Calculated properties

When Ti3Pd3Ge2Si (P-62m) is calculated with r2SCAN+D3(BJ)+SOC (remark: doubtful: it includes the strain energy of another functional's geometry), the formation energy is -0.79 eV per atom.
When BiSb3V4O16 (P2) is calculated with r²SCAN, the formation energy is -2.07 eV per atom.
We ran GGA-PBEsol on the barium yttrium oxide Ba3Y4O9 (R3) and found that its formation energy is -3.31 eV per atom.
We ran HSE06 on NbV3Rh4In2 (Amm2) and found that its formation energy is -0.52 eV per atom.
When intermetallic CoAuSn4 (R-3m) is calculated with SevenNet-0 (machine-learned potential), the formation energy is -0.15 eV per atom.
When Sr5N2S2 (C2/m) is calculated with PET-MAD-S 1.6 (machine-learned potential), the formation energy is -1.45 eV per atom.
When Li2TlAsSe3S (Cm) is calculated with GGA-PBEsol, the formation energy is -0.57 eV per atom.
We ran HSE06 on Pb2CN2Cl2 (C2/m) and found that its formation energy is -0.49 eV per atom.